Relaxed structures from a DFT study of interstitial O near the interface of Al2O3 on Ga-terminated GaAs(001)

They can include metastable forms and reference structures, such as a clean host or a free molecule. Learned potentials proposed many of the starting structures, and made any amorphous part.

A periodic cell (Al56As48Ga56H2O96, charge -2), relaxed in r2SCAN:
258
Lattice="11.3358 0 0 0 11.3358 0 -0.0466 0.1965 31.2178" pbc="T T T"
Ga 8.145 2.906 0.146
Ga 8.601 8.64 0.187
Ga 2.615 8.83 0.217
Ga 0.104 11.237 0.286
Ga 5.583 5.404 0.356
Ga 5.312 0.511 0.461
Ga 2.935 3.021 0.855
As 9.825 4.334 1.404
As 6.954 7.242 1.445
As 1.31 7.167 1.499
As 4.122 10.109 1.683
As 9.881 10.05 1.745
As 1.34 1.464 1.78
As 7.005 1.559 1.821
As 4.353 4.403 2.132
Ga 8.426 5.789 2.874
Ga 11.23 3.013 2.985
Ga 11.311 8.562 3.039
Ga 5.625 8.652 2.981
Ga 8.467 0.107 3.143
Ga 2.7 5.889 3.093
Ga 2.769 0.115 3.198
Ga 5.75 2.934 3.389
As 9.842 7.155 4.429
As 9.866 1.597 4.499
As 1.325 4.382 4.48
As 4.189 7.282 4.479
As 1.343 9.998 4.534
As 7.016 10.017 4.508
As 4.198 1.512 4.626
As 7.163 4.465 4.578
Ga 11.274 0.131 5.893
Ga 2.748 2.976 5.938
Ga 5.611 5.836 5.889
Ga 11.252 5.784 5.901
Ga 2.791 8.643 5.949
Ga 8.453 8.58 5.881
Ga 5.628 0.087 5.98
Ga 8.504 2.989 5.971
As 4.205 4.399 7.319
As 1.355 7.204 7.331
As 9.865 10.029 7.305
As 1.349 1.526 7.355
As 7.052 1.553 7.351
As 9.895 4.38 7.397
As 7.026 7.208 7.355
As 4.2 10.028 7.395
Ga 8.47 0.11 8.736
Ga 2.79 5.803 8.741
Ga 2.774 0.114 8.783
Ga 11.283 2.936 8.787
Ga 5.609 2.966 8.75
Ga 8.435 5.778 8.775
Ga 5.621 8.615 8.791
Ga 11.285 8.633 8.753
As 1.385 4.367 10.142
As 4.207 1.533 10.173
As 9.865 1.501 10.201
As 7.023 4.358 10.208
As 4.185 7.212 10.202
As 9.854 7.214 10.167
As 1.365 10.027 10.22
As 7.062 10.047 10.164
Ga 11.305 5.79 11.535
Ga 5.647 0.112 11.578
Ga 11.292 0.114 11.65
Ga 2.764 2.942 11.562
Ga 8.416 2.886 11.62
Ga 5.612 5.807 11.613
Ga 8.447 8.627 11.602
Ga 2.78 8.61 11.672
As 9.91 4.333 12.912
As 1.388 1.557 13.04
As 4.156 4.362 12.95
As 1.333 7.142 13.043
As 7 7.269 13.032
As 4.268 10.056 13.023
As 7.003 1.476 13.092
As 9.884 9.99 13.05
Ga 8.499 5.773 14.238
Ga 2.894 0.175 14.421
Ga 5.498 2.961 14.398
Ga 11.289 3.004 14.439
Ga 2.783 5.717 14.446
Ga 11.309 8.593 14.503
Ga 8.438 11.328 14.495
Ga 5.555 8.624 14.582
As 7.002 4.457 15.568
As 9.881 1.503 15.791
As 9.843 7.042 15.829
As 1.59 9.98 15.762
As 4.004 7.221 15.873
As 4.129 1.65 15.973
As 1.371 4.323 15.962
As 7.094 9.959 16.078
Ga 8.226 2.901 16.884
Ga 0.231 0.193 16.966
Ga 5.617 5.848 17.023
Ga 5.819 0.4 17.218
Ga 0.172 5.972 17.354
Ga 8.211 8.019 17.356
Ga 2.394 2.713 17.612
Ga 2.632 8.613 17.705
O 7.002 1.776 17.863
O 6.657 7.173 17.943
O 0.905 7.684 17.897
H 5.024 4.795 18.003
O 1.29 1.234 18.177
O 8.712 3.69 18.445
O 11.177 10.391 18.396
O 4.301 8.384 18.621
O 4.785 11.248 18.672
Al 11.111 8.696 18.833
O 11.248 5.071 18.942
O 9.433 7.994 18.854
O 2.86 3.865 18.981
O 2.329 9.994 19.203
Al 7.531 2.409 19.498
Al 5.803 7.603 19.559
Al 1.095 11.292 19.564
Al 10.028 3.836 19.685
Al 4.045 9.738 19.788
Al 5.202 0.784 20.112
O 6.373 3.759 20.059
Al 4.345 4.029 20.138
Al 1.353 4.743 20.193
O 4.864 6.039 20.248
O 6.915 0.741 20.306
O 9.118 2.271 20.291
O 0.334 3.141 20.346
O 1.803 6.604 20.312
O 7.336 6.87 20.376
O 6.088 9.299 20.372
Al 8.865 7.679 20.576
O 0.008 8.626 20.594
O 4.334 2.213 20.713
O 10.857 11.304 20.713
Al 7.256 5.157 20.797
O 9.046 4.85 20.858
O 1.829 0.875 21.011
Al 3.396 6.705 21.046
O 3.85 8.434 21.132
O 8.745 9.361 21.093
Al 7.324 10.474 21.209
O 4.279 10.996 21.159
O 2.986 4.624 21.263
Al 9.704 1.111 21.379
Al 0.49 7.054 21.471
Al 10.42 9.825 21.582
Al 0.87 2.201 21.705
O 0.314 5.227 21.73
Al 3.364 1.143 21.82
O 9.92 7.064 21.939
O 8.541 0.212 22.259
Al 4.973 9.219 22.315
Al 9.965 5.212 22.42
O 6.775 5.175 22.499
O 10.736 1.828 22.627
O 6.481 10.265 22.85
O 2.111 2.751 22.857
O 3.438 6.537 22.893
O 6.004 7.832 22.99
Al 2.885 4.517 23.061
O 0.958 7.64 23.089
O 6.643 2.045 23.199
Al 5.349 6.147 23.222
O 8.984 3.797 23.288
O 10.809 9.828 23.262
O 3.951 0.744 23.424
O 4.602 4.337 23.428
Al 7.2 3.728 23.463
O 3.659 9.339 23.615
Al 7.673 0.328 23.827
Al 10.534 7.591 23.898
Al 2.552 7.856 23.898
Al 9.844 2.453 24.034
Al 7.185 8.863 24.041
O 10.495 5.795 24.07
Al 5.299 1.546 24.203
O 8.799 8.038 24.282
O 1.472 0.674 24.354
Al 0.335 10.651 24.538
Al 3.018 10.846 24.481
Al 1.547 2.618 24.675
O 2.113 4.437 24.692
O 8.151 10.255 24.823
O 8.737 1.425 24.873
O 11.159 3.114 24.949
O 5.132 6.211 24.955
O 1.727 9.633 25.045
O 6.712 4.097 25.101
O 6.36 0.522 25.22
Al 4.907 4.379 25.223
O 4.525 2.591 25.337
Al 10.754 4.81 25.484
O 6.03 8.922 25.523
O 2.279 7.12 25.59
O 10.966 8.184 25.585
Al 9.388 9.232 25.63
O 10.558 10.708 25.893
O 3.952 11.35 25.938
Al 5.766 7.272 26.156
Al 1.264 8.422 26.284
Al 5.627 10.472 26.334
O 2.011 2.288 26.425
Al 2.268 5.416 26.387
O 7.342 6.517 26.356
Al 7.772 1.103 26.458
O 9.335 4.825 26.497
Al 3.689 1.705 26.56
Al 7.544 4.513 26.616
O 3.898 4.682 26.629
O 0.527 5.156 26.806
O 7.809 2.726 27.117
O 8.772 8.926 27.293
O 4.655 7.206 27.52
Al 8.301 7.222 27.589
Al 10.538 11.089 27.594
O 6.641 11.436 27.627
Al 0.862 2.281 27.817
O 6.221 4.756 27.842
O 2.091 9.015 27.768
O 4.816 9.803 27.831
O 9.034 0.619 27.851
O 0.726 0.538 28.056
O 10.665 3.037 28.087
Al 10.329 5.13 28.143
O 9.978 6.922 28.117
O 4.399 1.688 28.156
Al 4.501 5.498 28.161
O 2.646 5.635 28.367
Al 3.754 8.481 28.355
Al 8.954 2.719 28.478
O 11.058 9.71 28.552
Al 4.906 11.309 28.711
Al 1.484 10.369 28.912
O 8.727 4.46 28.98
Al 9.783 8.572 28.955
O 1.941 2.899 29.092
O 7.527 7.004 29.125
Al 7.735 11.447 29.235
Al 7.054 5.325 29.337
O 3.081 11.319 29.287
Al 3.211 1.748 29.486
Al 1.759 4.716 29.547
O 0.086 5.3 29.638
O 5.121 5.684 29.832
O 8.512 9.893 29.831
O 8.261 1.849 29.917
O 3.51 8.437 30.047
O 6.031 11.439 30.083
H 10.733 0.925 30.376
O 9.976 7.83 30.646
O 1.224 10.173 30.714
O 4.007 2.023 31.02
O 6.992 4.518 30.971
O 2.242 4.621 31.174
Ga 10.908 6.255 31.164

A periodic cell (Al56As48Ga56H2O96, charge -2), relaxed in r2SCAN:
258
Lattice="11.3358 0 0 0 11.3358 0 -0.0466 0.1965 31.2178" pbc="T T T"
Ga 8.122 2.904 0.123
Ga 8.597 8.654 0.203
Ga 5.603 5.379 0.285
Ga 2.586 8.834 0.268
Ga 0.094 11.256 0.31
Ga 5.279 0.523 0.465
Ga 2.902 3.039 0.855
As 9.801 4.316 1.409
As 6.933 7.24 1.415
As 1.272 7.161 1.504
As 4.107 10.121 1.699
As 1.331 1.474 1.798
As 6.982 1.574 1.807
As 9.872 10.059 1.751
As 4.352 4.428 2.085
Ga 8.402 5.79 2.864
Ga 11.218 3.017 3
Ga 5.614 8.651 2.972
Ga 8.448 0.12 3.138
Ga 2.695 5.898 3.081
Ga 11.293 8.563 3.051
Ga 2.76 0.125 3.216
Ga 5.729 2.954 3.373
As 9.823 7.153 4.423
As 9.853 1.598 4.499
As 1.326 4.389 4.473
As 4.182 7.285 4.472
As 1.334 10 4.536
As 7.007 10.018 4.496
As 4.194 1.528 4.623
As 7.148 4.47 4.571
Ga 11.268 0.135 5.896
Ga 2.745 2.986 5.943
Ga 5.605 5.843 5.889
Ga 11.25 5.791 5.896
Ga 2.789 8.648 5.948
Ga 8.446 8.587 5.88
Ga 5.626 0.096 5.973
Ga 8.495 2.996 5.968
As 7.052 1.556 7.345
As 4.206 4.405 7.318
As 1.355 7.208 7.326
As 9.863 10.031 7.303
As 1.348 1.53 7.351
As 9.895 4.385 7.387
As 7.024 7.214 7.351
As 4.202 10.035 7.386
Ga 8.474 0.118 8.736
Ga 2.794 5.811 8.742
Ga 2.78 0.12 8.781
Ga 11.286 2.943 8.785
Ga 5.614 2.972 8.75
Ga 8.442 5.785 8.772
Ga 5.625 8.625 8.79
Ga 11.29 8.639 8.752
As 1.393 4.371 10.138
As 4.218 1.535 10.168
As 9.874 1.506 10.197
As 7.034 4.362 10.202
As 4.192 7.221 10.197
As 9.864 7.217 10.163
As 1.375 10.031 10.214
As 7.071 10.052 10.16
Ga -0.016 5.797 11.537
Ga 5.661 0.116 11.58
Ga 11.307 0.12 11.647
Ga 2.778 2.947 11.558
Ga 8.43 2.893 11.621
Ga 5.626 5.817 11.607
Ga 8.463 8.635 11.598
Ga 2.791 8.618 11.675
As 9.929 4.337 12.909
As 4.172 4.37 12.938
As 1.408 1.559 13.034
As 1.35 7.146 13.045
As 7.018 7.277 13.023
As 9.909 9.991 13.044
As 4.284 10.06 13.022
As 7.024 1.478 13.088
Ga 8.524 5.789 14.233
Ga 2.916 0.184 14.426
Ga -0.022 3.006 14.436
Ga 5.522 2.975 14.386
Ga 2.812 5.725 14.448
Ga -0.002 8.6 14.513
Ga 8.465 11.325 14.492
Ga 5.569 8.62 14.581
As 7.03 4.469 15.55
As 9.916 1.498 15.785
As 9.861 7.054 15.834
As 1.625 9.979 15.772
As 4.022 7.227 15.88
As 4.154 1.673 15.958
As 1.391 4.329 15.961
As 7.118 9.955 16.065
Ga 8.274 2.923 16.858
Ga 0.271 0.197 16.976
Ga 5.631 5.835 17.018
Ga 5.87 0.426 17.176
Ga 0.195 5.98 17.358
Ga 8.216 8.016 17.37
Ga 2.411 2.724 17.622
O 7.049 1.802 17.819
Ga 2.638 8.639 17.768
O 6.684 7.133 17.95
O 0.922 7.69 17.915
H 5.029 4.744 17.95
O 1.336 1.226 18.189
O 8.771 3.702 18.42
O 11.239 10.381 18.403
O 4.314 8.366 18.613
O 4.817 11.304 18.612
Al 11.115 8.692 18.847
O 9.447 7.983 18.862
O 2.855 3.898 18.988
O 11.284 5.097 18.958
O 2.413 9.984 19.25
Al 7.578 2.421 19.468
Al 5.83 7.633 19.554
Al 1.146 11.27 19.58
Al 10.063 3.84 19.681
Al 4.213 9.764 19.764
O 6.417 3.758 20.028
Al 5.249 0.844 20.052
Al 4.367 4.059 20.124
O 6.239 9.38 20.083
Al 1.402 4.746 20.191
O 4.887 5.97 20.199
O 6.961 0.789 20.257
O 9.162 2.269 20.268
O 0.363 3.148 20.343
O 1.88 6.646 20.34
O 7.328 6.888 20.419
Al 8.871 7.682 20.589
O 0.046 8.639 20.604
O 4.349 2.248 20.681
O 10.881 11.298 20.709
Al 7.247 5.162 20.79
O 9.046 4.838 20.857
O 1.849 0.874 21.026
Al 3.485 6.703 21.05
O 4.201 8.38 21.135
O 8.774 9.361 21.084
Al 7.324 10.47 21.122
O 4.324 11.044 21.07
O 3.013 4.63 21.289
Al 9.7 1.088 21.358
Al 0.52 7.059 21.45
Al 10.431 9.827 21.595
Al 0.869 2.189 21.701
O 0.354 5.235 21.712
Al 3.422 1.103 21.754
O 9.96 7.043 21.908
O 8.555 0.176 22.253
Al 9.995 5.201 22.39
O 6.73 5.165 22.491
Al 5.074 9.147 22.532
O 10.727 1.811 22.611
O 6.417 10.353 22.713
O 2.041 2.791 22.885
O 3.496 6.58 22.9
O 6.586 2.092 23.138
Al 2.847 4.482 23.076
O 0.994 7.628 23.09
O 6.103 7.775 23.187
O 8.977 3.771 23.295
Al 5.335 6.102 23.303
O 10.853 9.859 23.27
O 3.926 0.765 23.406
Al 7.189 3.715 23.419
O 4.554 4.342 23.498
O 3.612 9.347 23.584
Al 7.616 11.407 23.786
Al 10.658 7.536 23.927
Al 2.572 7.844 23.906
Al 9.779 2.363 24.002
O 10.543 5.747 24.045
Al 5.306 1.554 24.165
O 8.994 8.015 24.276
O 1.463 0.695 24.359
Al 7.255 8.428 24.504
Al 0.358 10.669 24.546
Al 3.007 10.88 24.467
Al 1.474 2.612 24.669
O 2.038 4.444 24.707
O 8.701 1.261 24.815
O 8.038 10.073 24.945
O 11.068 3.045 24.97
O 5.063 6.179 25.046
O 6.724 4.116 25.064
O 1.75 9.664 25.081
O 6.321 0.466 25.166
Al 4.907 4.361 25.283
O 4.584 2.573 25.374
Al 10.68 4.752 25.454
O 5.663 9.007 25.476
O 2.304 7.113 25.603
O 11.057 8.162 25.619
Al 9.501 9.217 25.613
O 10.565 10.705 25.891
O 7.276 7.211 25.995
O 3.884 11.39 25.958
Al 5.533 7.385 26.184
Al 1.329 8.438 26.307
Al 5.5 10.515 26.332
Al 7.755 0.942 26.392
O 1.972 2.299 26.419
O 9.205 4.89 26.419
Al 2.188 5.38 26.372
Al 3.657 1.745 26.564
Al 7.556 4.242 26.595
O 3.82 4.614 26.658
O 0.433 5.124 26.789
O 7.786 2.57 27.079
O 8.893 8.985 27.302
Al 8.275 7.285 27.417
O 6.26 4.905 27.606
O 4.536 7.213 27.59
Al 10.496 11.004 27.617
O 6.598 11.404 27.608
Al 0.813 2.244 27.793
O 2.072 9.024 27.824
O 9.009 0.568 27.866
O 4.754 9.822 27.877
O 10.612 3.008 28.024
O 0.674 0.507 28.056
Al 10.259 5.109 28.109
Al 4.394 5.496 28.13
O 9.907 6.886 28.064
O 4.355 1.707 28.173
O 2.549 5.618 28.356
Al 3.71 8.517 28.438
Al 8.94 2.598 28.455
O 11.049 9.679 28.628
Al 4.856 11.331 28.731
O 8.649 4.375 28.856
O 7.442 6.991 28.902
Al 9.758 8.519 28.941
Al 1.441 10.377 28.951
O 1.866 2.878 29.089
Al 7.035 5.316 29.207
Al 7.688 11.405 29.231
O 3.037 11.333 29.312
Al 3.158 1.759 29.498
Al 1.672 4.688 29.535
O -0.005 5.263 29.625
O 5.128 5.53 29.74
O 8.458 9.862 29.833
O 8.229 1.814 29.916
O 3.505 8.403 30.126
O 5.995 11.447 30.084
H 10.731 0.938 30.388
O 9.905 7.774 30.626
O 1.213 10.183 30.755
O 7.048 4.564 30.895
O 3.975 2.039 31.019
O 2.177 4.615 31.156
Ga 10.867 6.226 31.172

A periodic cell (Al56As48Ga56H2O96), relaxed in r2SCAN:
258
Lattice="11.3358 0 0 0 11.3358 0 -0.0466 0.1965 31.2178" pbc="T T T"
Ga 8.661 8.676 0.171
Ga 8.173 2.723 0.269
O 1.746 4.064 0.275
Ga 5.801 5.468 0.35
Ga 2.553 8.815 0.276
Ga 0.125 11.25 0.328
Ga 5.271 0.454 0.508
Ga 2.874 2.878 1.007
As 9.817 4.27 1.403
As 1.25 7.133 1.493
As 7.06 7.248 1.494
As 4.101 10.045 1.724
As 9.889 10.045 1.744
As 1.337 1.316 1.931
As 6.967 1.45 1.885
As 4.372 4.422 1.978
Ga 8.46 5.727 2.93
Ga 11.227 2.952 3.01
Ga 5.61 8.591 3.016
Ga 2.695 5.832 3.053
Ga 11.289 8.523 3.066
Ga 8.45 0.032 3.207
Ga 2.786 11.335 3.317
Ga 5.707 2.951 3.351
As 9.848 1.55 4.517
As 1.332 4.339 4.463
As 9.846 7.114 4.457
As 4.165 7.216 4.474
As 7 9.947 4.54
As 4.205 1.498 4.628
As 7.139 4.424 4.582
As 1.321 9.911 4.594
Ga 11.262 0.09 5.924
Ga 11.272 5.743 5.915
Ga 5.596 5.795 5.907
Ga 8.444 8.528 5.922
Ga 5.628 0.067 5.996
Ga 2.742 2.941 5.953
Ga 8.481 2.944 5.986
Ga 2.786 8.568 5.988
As 4.194 4.362 7.331
As 9.853 9.991 7.324
As 1.341 1.494 7.36
As 7.045 1.519 7.369
As 9.886 4.346 7.386
As 1.351 7.151 7.363
As 7.009 7.165 7.37
As 4.191 9.998 7.389
Ga 2.769 0.083 8.79
Ga 8.465 0.082 8.757
Ga 5.601 2.936 8.767
Ga 11.273 2.91 8.791
Ga 8.434 5.743 8.784
Ga 2.79 5.763 8.771
Ga 5.613 8.594 8.799
Ga 11.281 8.601 8.771
As 4.199 1.505 10.179
As 9.859 1.482 10.206
As 1.372 4.337 10.152
As 7.018 4.333 10.213
As 4.18 7.194 10.208
As 9.843 7.188 10.173
As 1.36 10.004 10.224
As 7.05 10.025 10.171
Ga 11.3 5.773 11.541
Ga 5.64 0.093 11.59
Ga 2.758 2.919 11.565
Ga 8.411 2.868 11.627
Ga 5.612 5.795 11.614
Ga 8.441 8.612 11.604
Ga 11.29 0.099 11.651
Ga 2.778 8.597 11.679
As 9.901 4.322 12.914
As 4.151 4.351 12.941
As 1.384 1.542 13.042
As 1.328 7.133 13.044
As 6.989 7.265 13.033
As 4.259 10.046 13.037
As 9.877 9.984 13.046
As 6.995 1.464 13.096
Ga 8.492 5.775 14.227
Ga 2.889 0.176 14.43
Ga 5.492 2.959 14.394
Ga 11.288 2.995 14.43
Ga 2.783 5.708 14.435
Ga 11.309 8.599 14.491
Ga 8.435 11.322 14.493
Ga 5.55 8.619 14.59
As 6.993 4.464 15.555
As 9.881 1.504 15.783
As 9.835 7.057 15.809
As 1.58 9.984 15.768
As 4 7.201 15.879
As 4.119 1.666 15.979
As 1.363 4.33 15.951
As 7.087 9.965 16.082
Ga 8.24 2.925 16.854
Ga 0.224 0.206 16.969
Ga 5.617 5.833 17.029
Ga 5.82 0.423 17.206
Ga 0.165 6 17.309
Ga 8.214 8.031 17.338
Ga 2.379 2.742 17.61
Ga 2.64 8.599 17.669
O 7.015 1.804 17.83
O 6.67 7.167 17.933
O 0.903 7.698 17.903
H 5.021 4.765 18.013
O 1.285 1.257 18.183
O 8.722 3.727 18.423
O 11.159 10.425 18.421
O 4.308 8.417 18.608
O 4.781 11.282 18.67
Al 11.102 8.719 18.814
O 11.266 5.109 18.912
O 9.434 8.007 18.85
O 2.828 3.911 19.013
O 2.312 9.999 19.198
Al 7.558 2.439 19.453
Al 5.832 7.652 19.518
Al 10.047 3.883 19.649
Al 1.117 11.307 19.554
Al 4.027 9.779 19.75
O 6.395 3.791 20.016
Al 5.216 0.821 20.101
Al 4.403 4.074 20.078
Al 1.396 4.778 20.111
O 4.929 6.097 20.194
O 6.939 0.8 20.257
O 9.159 2.3 20.252
O 0.357 3.193 20.329
O 1.909 6.618 20.287
O 6.085 9.353 20.34
O 7.358 6.912 20.385
Al 8.894 7.696 20.581
O 11.291 8.597 20.599
O 4.364 2.262 20.702
Al 7.259 5.19 20.752
O 10.918 11.278 20.774
O 9.066 4.894 20.855
O 1.855 0.917 20.989
Al 3.498 6.748 21.037
O 3.846 8.501 21.142
O 8.724 9.374 21.088
Al 7.326 10.535 21.14
O 4.249 11.046 21.144
Al 9.757 1.138 21.324
O 3.134 4.683 21.303
Al 0.593 7.088 21.403
O 0.323 5.309 21.635
Al 10.372 9.821 21.607
Al 0.908 2.244 21.658
Al 3.385 1.207 21.813
O 9.877 7.125 22.081
O 8.62 0.225 22.207
Al 5.013 9.411 22.225
O 6.737 5.173 22.447
Al 10.008 5.251 22.388
O 10.768 1.884 22.594
O 6.365 10.595 22.678
O 2.185 2.751 22.816
O 3.612 6.606 22.922
O 5.996 8.016 22.935
O 1.083 7.677 23.019
Al 3.02 4.499 23.053
O 6.642 2.164 23.26
O 9.008 3.854 23.35
Al 5.48 6.256 23.266
O 10.752 9.67 23.337
O 3.956 0.854 23.462
Al 7.211 3.817 23.519
O 3.715 9.444 23.598
Al 7.639 0.166 23.703
O 4.66 4.501 23.718
Al 2.68 7.941 23.782
Al 10.705 7.573 23.851
Al 9.803 2.408 23.991
O 10.696 5.777 24.021
Al 5.364 1.547 24.246
O 1.462 0.687 24.283
Al 7.156 8.45 24.269
O 8.17 9.954 24.453
Al 0.367 10.652 24.485
Al 3.061 10.905 24.456
Al 1.525 2.559 24.603
O 2.03 4.427 24.559
O 6.761 6.588 24.685
O 8.752 1.267 24.799
O 8.888 7.676 24.763
O 11.132 3.035 24.966
O 1.768 9.707 25.045
O 6.432 0.42 25.197
O 6.811 4.166 25.214
O 5.367 6.38 25.247
Al 10.858 4.757 25.397
O 4.677 2.574 25.503
Al 5.036 4.336 25.469
O 2.37 7.181 25.468
Al 9.482 9.322 25.481
O 11.082 8.165 25.578
O 6.136 8.912 25.755
O 10.556 10.749 25.814
Al 2.238 5.455 26.005
O 3.978 11.353 25.952
Al 1.374 8.458 26.239
O 9.383 5.113 26.336
Al 7.792 1.1 26.39
O 2.033 2.295 26.375
Al 5.633 10.501 26.388
Al 3.692 1.679 26.603
O 3.787 4.91 26.604
Al 8.992 7.029 26.568
Al 5.962 7.389 26.635
O 0.625 5.191 26.734
Al 7.626 4.508 26.772
O 7.948 2.723 27.02
O 7.386 6.485 27.131
O 8.892 8.866 27.099
Al 10.529 11.044 27.547
O 6.667 11.475 27.617
O 4.593 7.209 27.686
O 9.069 0.64 27.81
Al 0.861 2.264 27.767
O 6.02 4.457 27.811
O 2.09 8.997 27.783
O 4.827 9.81 27.888
O 0.697 0.518 27.994
O 10.675 3.129 27.987
O 10.023 6.885 28.017
Al 10.43 5.13 28.106
O 4.335 1.658 28.223
Al 4.49 5.488 28.293
Al 9.019 2.598 28.427
Al 3.724 8.532 28.452
O 11.008 9.677 28.527
O 8.611 4.461 28.716
Al 9.674 8.513 28.78
Al 4.836 11.302 28.787
Al 1.413 10.337 28.932
O 1.831 2.782 29.143
O 2.992 5.299 29.082
Al 7.694 11.427 29.223
Al 6.949 4.854 29.285
O 3.021 11.264 29.306
Al 3.129 1.689 29.551
O 0.084 5.283 29.613
O 8.419 9.808 29.713
Al 1.691 4.515 29.816
O 5.647 5.98 29.751
O 8.29 1.816 29.884
O 3.496 8.443 30.125
O 6.014 11.433 30.098
H 10.785 0.953 30.4
O 9.779 7.694 30.481
O 1.165 10.133 30.719
O 6.939 4.224 30.926
O 3.946 1.953 31.065
Ga 10.854 6.23 31.159
